DFT results

O_i at the Σ17 (1 -5 5)/(-7 -1 1) asymmetric GB of bcc Mo, 61.9° misorientation (site ranked 19 of 60 from the most stable by a learned potential, 0.71 solute atoms per nm²) was studied in RPBE (remark: not checked against measurements), where its binding energy relative to the solute's most stable bulk Mo site, negative when bound equals -1.60 eV.